{"compound": "NbPt2Te6", "space_group": "C2/m", "method": "PBE+D3(BJ)", "average distance from the Te site to its 3 nearest neighbors [Å]": 2.739}
{"compound": "indium monotelluride", "space_group": "C2/m", "method": "PBE+D3(BJ)", "average distance from the Te site to its 3 nearest neighbors [Å]": 2.910}
{"compound": "PtWTe4", "space_group": "P2/m", "method": "rev-vdW-DF2", "average distance from the Te site to its 3 nearest neighbors [Å]": 2.732}
{"compound": "TaPtTe4", "space_group": "P2/m", "method": "r2SCAN+D3(BJ)", "average distance from the Te site to its 3 nearest neighbors [Å]": 2.752}
{"compound": "NbSnTe4", "space_group": "P2/m", "method": "PBE+D3(BJ)", "average distance from the Te site to its 3 nearest neighbors [Å]": 2.898}
{"compound": "SnMoTe4", "space_group": "P2/m", "method": "r2SCAN+rVV10", "average distance from the Te site to its 3 nearest neighbors [Å]": 2.867}
{"compound": "TaNb3Te8", "space_group": "P2/m", "method": "PBE+D3(BJ)", "average distance from the Te site to its 3 nearest neighbors [Å]": 2.790}
{"compound": "SnGe3Te4", "space_group": "Pm", "method": "rev-vdW-DF2", "average distance from the Te site to its 3 nearest neighbors [Å]": 2.863}